DFT results

r2SCAN ΔSCF on r2SCAN+rVV10 geometries gives a surface Ga atom (bonded to 3 O, and to N of the adsorbate; level with the adsorbate-free surface's top heavy atom) beside intact adsorbed SiMe3(NMe2) on clean (010) surface of β-Ga2O3 (coverage 0.73 × 10¹⁴ cm⁻²) (remark: its lab check passed, but had no case like this; the surface is metastable, as it has a lower form; its calibration, in a metal, may not carry over) a Ga 2p3/2 core ionization energy (relative to the vacuum level of the surface with no adsorbate, calibrated using one experimental peak) of 1122.94 eV.